Computed values

At the r2SCAN+rVV10 level, a single HCl molecule on freestanding ML h-BN with one O-substituted nanopore (central N + 3 nearest neighbors removed, 6 edge atoms replaced) (physisorbed configuration) shows a center-of-mass distance from the midplane of the sheet of 2.41 Å, an in-plane distance from the molecule's centre of mass to the defect centre of 0.28 Å, an angle between the line from the molecule's Cl to its H and the normal that points away from the sheet of 161 degrees, a Bader charge of the molecule of -0.01 e, a distance between the closest pair of molecule H and sheet O atoms of 2.33 Å and a distance between the closest pair of molecule Cl and sheet O atoms of 3.36 Å.

According to r2SCAN+rVV10, one NH3 molecule on free-standing graphene with a six-atom hole (one ring) (in its physisorption well) (remark: the molecule can also react with the sheet) has a center-of-mass distance from the midplane of the sheet of 1.87 Å, an in-plane distance from the molecule's centre of mass to the defect centre of 0.17 Å, an angle between the line from the molecule's N to the mean of its H and the normal that points away from the sheet of 103 degrees, a Bader charge of the molecule of 0.01 e, a distance between the closest pair of molecule N and sheet C atoms of 3.29 Å and a distance between the closest pair of molecule H and sheet C atoms of 2.99 Å.